crystal & space group & system & method & remark & theoretical direct band gap [eV] & observed \\
\hline
Mg3NiC4 & Immm & (010) surface, 4.3 Å film & PBEsol & - & 0.706 & - \\
(010)-oriented ZrHfO$_4$ surface & No. 59 & 5.4 Å film & HSE06@PBE & - & 4.309 & - \\
(111)-oriented OsCa$_2$H$_6$ surface & No. 225 & 12.4 Å film & PBE0@PBE & - & 4.646 & - \\
B3AlP2As2 & Cm & (010) surface, 6.8 Å film & HSE06+D3(BJ) & - & 1.403 & - \\
(001)-oriented cristobalite-type GeO$_2$ surface & No. 92 & 9.1 Å film & PBE & - & 1.936 & bulk GeO2 (rutile, P42/mnm): band gap 4.68 eV \\
(11-20)-oriented ZnHg$_4$S$_5$ surface & No. 160 & 8.3 Å film & HSE06+D4 & - & 1.730 & - \\
(11-20)-oriented KCsBr$_2$ surface & No. 166 & 5.0 Å film & HSE06 & - & 5.082 & - \\
(010)-oriented Nb$_2$AsP surface & No. 7 & 9.6 Å film & r2SCAN & doubtful: the gap is so narrow that the bands may be crossed or inverted & 0.098 & - \\